DFT results

* tetragonal Hf2OsIn [P4/mmm], keeping the Hf2FeIn lattice: DFT (LDA) (remark: doubtful) mean Fermi velocity 3.032 10⁵ m/s
* alpha-tin(II) oxide, strained +1.2% in shear between [001] and [110]: rVV10 energy relative to the unstrained cell 0.192 meV/atom, shear stress 0.284 GPa